First-principles data

Formula  Symmetry  Case  Method  ¹³C Fermi contact term a [MHz]  b(¹³C) (where A∥ = a + 2b) [MHz]  Voronoi spin population of the atom [electrons]
4H-SiC  P63mc  Cl on C's site next to P on Si's site, 4H polytype, charge -1, spin 1/2, on the hexagonal site of C and the quasi-cubic site of Si, about C1 symmetry, nucleus: C with 4 Si at 1.83 to 1.89 Å, 1.83 Å from the atom with the most spin  DD-PBE0 on HSE06 geometries  26.6  2.46  0.033
C  Fd-3m  Be on C's site next to Be on C's site, charge +1, spin 1/2, about Cs symmetry, nucleus: C with 4 C at 1.54 Å, 2.45 Å from the atom with the most spin, mean of 2 alike  DD-PBE0 on HSE06 geometries  13.1  4.33  0.029